First-principles data

| Crystal | Symmetry | System | Theory | Remark | Ionization potential [eV] |
|---|---|---|---|---|---|
| (11-20) trigonal InSiO3 surface | #162 | 7.1 Å thick | PBEsol | - | 7.05 |
| (11-20) trigonal MoAlN2 surface | #156 | 6.0 Å thick | HSE06 | - | 4.08 |
| CrPS3Te | - | freestanding sheet | PBEsol | - | 5.51 |
| InSe2 | - | freestanding sheet | PBEsol | - | 5.53 |
| (1 0 0) tetragonal Cs2Rb2OAt2 surface | #139 | 11.3 Å thick | LDA | - | 3.15 |
| Ga3Al2N2As3 | R3m | (11-20) surface, 7.3 Å film | HSE03 | - | 5.43 |
| (1 1 0) monoclinic Ba2Ta2O7 surface | #12 | 12.4 Å thick | PBEsol | - | 6.14 |
| (11-20) rhombohedral CuCoS2 surface | #166 | 8.3 Å thick | r2SCAN+rVV10 | - | 5.54 |
| MgCdZnS3 | P63mc | (10-10) surface, 6.9 Å film | EV93 | - | 4.18 |
| (1 0 0) orthorhombic ordered AlP0.5As0.5 surface | #29 | 10.2 Å thick | mTASK | - | 5.86 |
| (0 1 0) orthorhombic ordered Cd0.75Zn0.25S0.5Se0.5 surface | #38 | 5.3 Å thick | r2SCAN | - | 5.09 |
| (11-20) rhombohedral CsRbAuCl surface | #160 | 12.0 Å thick | r2SCAN | - | 4.69 |
| (1 0 0) orthorhombic BaYNO surface | #29 | 3.6 Å thick | mBEEF | - | 2.67 |
| monoclinic RhBr3 (rhodium(III) bromide) | #12 | freestanding sheet, layer count 4 | r2SCAN | - | 6.30 |
| (1 0 0) orthorhombic ordered Cd0.2Zn0.8S surface | #44 | 7.7 Å thick | PBEsol | - | 6.05 |
| Ce2N2Se | P-3m1 | (11-20) surface, 7.8 Å film | HSE06 | - | 4.80 |
| monoclinic ordered MoS1.5Te0.5 | #10 | freestanding sheet, layer count 3 | LDA | doubtful | 5.61 |
| (11-20) trigonal ordered ZnS0.25Se0.75 surface | #156 | 5.9 Å thick | HISS | - | 6.92 |
| (11-20) trigonal Sr2CN2F2 surface | #164 | 8.0 Å thick | GAM | - | 3.95 |
| (0 0 1) tetragonal Ra2GeO4 surface | #139 | 20.0 Å thick | HSE12s | - | 3.76 |
| InGa3PAs3 | P1 | (010) surface, 4.0 Å film | r2SCAN+D3(BJ)-ATM | - | 5.49 |
| (10-10) rhombohedral ZnPbF6 surface | #148 | 7.6 Å thick | PBEsol | - | 8.51 |
| trigonal ordered Ga0.5Al0.5Se0.5S0.5 | #156 | freestanding sheet, layer number N = 1 | vdW-DF3-opt1 | doubtful | 5.64 |
| MoO2 (molybdenum dioxide) | - | (111)-cut slab, ≈8 Å thick, O → S substitution at the outermost O sites | MGGAC | doubtful | 6.12 |